Calculated properties

According to r2SCAN+rVV10, a Cd_Ag center in CsAgTeS₃ (P2₁/c, no. 14) (substituted fraction x = 1/4) has an energy of substitution of -0.15 eV. At the hybrid DFT (HSE06) level, a Na_Cd center in Cu₂CdGeSSe₃ (P1, no. 1) (substituted fraction x = 1/5) (remark: doubtful: the k-mesh, or the interpolation on it, may be too coarse) shows an energy of substitution of 0.17 eV. At the HSE06+D3(BJ) level, Bi substituting for Se (site 2 of 5) in Pt5SSe5Te4 (P3m1) (1 in 15) shows an energy of substitution of -0.05 eV. At the DFT (r2SCAN) level, Zn substituting for Ni in TiNiAl5 (P4/mmm) (1 in 4) (remark: doubtful) shows an energy of substitution of 2.59 eV. At the PET-MAD-S 1.6 (machine-learned potential) level, a Ba_Sr center in Sr-Ca-Al compound Sr₂CaAl₉ (R3̄m, no. 166) (substituted fraction x = 1/8) shows an energy of substitution of 0.26 eV. According to hybrid DFT (HSE06), Cd substituting for Ag in BaPdAg (P-6m2) (1 in 12) has an energy of substitution of -0.36 eV. At the PET-OMat-S (machine-learned potential) level, a Mg_Ti center (next to 4 Al and 8 Co) in Ti-Nb-Co-Al compound Ti₂NbCo₆Al₃ (Pmm2, no. 25) (substituted fraction x = 1/8) shows an energy of substitution of 0.83 eV. According to PET-OMAD-S (machine-learned potential), Ta substituting for Al in purple plague (AuAl2) (Fm-3m) (1 in 32) has an energy of substitution of 1.94 eV. At the DFT-LDA level, a Zn_Bi center in Rb₂LaBiSe₄ (rubidium lanthanum bismuth selenide) (P2/m, no. 10) (substituted fraction x = 1/4) (remark: doubtful: it includes the strain energy of another functional's geometry) shows an energy of substitution of 1.68 eV. According to PET-OMAD-S (machine-learned potential), a Si_Al center in Ta₃Al₂C (tantalum aluminum carbide) (P4₁32, no. 213) (substituted fraction x = 1/8) has an energy of substitution of -0.01 eV. At the r2SCAN+D3(BJ)-ATM level, an In_V center in zircon-type LuVO₄ (I4₁/amd, no. 141) (substituted fraction x = 1/6) (remark: doubtful: it includes the strain energy of another functional's geometry) shows an energy of substitution of 9.80 eV. At the SevenNet-0 (machine-learned potential) level, a Ta_Nb center (site 1 of 5) in Ti-Nb compound TiNb₁₀ (C2/m, no. 12) (substituted fraction x = 1/30) shows an energy of substitution of -0.05 eV. According to DFT (r2SCAN), S substituting for N (site 3 of 4) in Hf6ZrN7 (C2/m) (1 in 21) (remark: doubtful) has an energy of substitution of 2.61 eV. At the DFT (r2SCAN) level, a Zn_Cd center (4-fold site) in Cd₂OS (Pnma, no. 62) (substituted fraction x = 1/16) shows an energy of substitution of -0.66 eV. According to hybrid DFT (HSE06), an Ag_Mg center in Mg-Ni-In compound MgNiIn₅ (P4/mmm, no. 123) (substituted fraction x = 1/4) has an energy of substitution of 0.44 eV. At the DFT-LDA level, Zn substituting for In in Ni3InN (Pm-3m) (1 in 8) (remark: doubtful: it includes the strain energy of another functional's geometry) shows an energy of substitution of -0.21 eV.